Simulation summary

monoclinic Na3Sc2(PO4)3 (Cc) was studied in DFT-r2SCAN, where its G equals 47.2 GPa, its Young modulus equals 120 GPa, its Poisson's coefficient ν equals 0.27, its mass per unit volume equals 2.82 g/cm3, its K equals 85.7 GPa and its Ranganathan–Ostoja-Starzewski anisotropy index equals 0.58. Experiment gives Na3Sc2(PO4)3 (monoclinic) a density of 2.81 g/cm³.
tetragonal K4IrO5 (I4) was studied in DFT-HSE06, where its theoretical minimum direct band gap equals 2.41 eV.
Within DFT-r2SCAN, Ni12Al3Ge (P4/mmm) is found to have a Bader volume averaged over Ni sites of 12.4 Å3, a Bader volume averaged over Al sites of 5.0 Å3 and a Bader volume averaged over Ge sites of 12.3 Å3.
Within r2SCAN+rVV10, monoclinic C4H10Hg2O6P2 (P21/c) is found to have a n(Hg 5d) per atom summed over filled states of 9.9, an occupied Hg 5d band center relative to the valence band maximum of -4.69 eV, a n(H 1s) per atom summed over filled states of 0.7, an occupied H 1s band center relative to the valence band maximum of -5.09 eV, a n(C 2p) per atom summed over filled states of 3.2 and an occupied C 2p band center relative to the valence band maximum of -4.24 eV.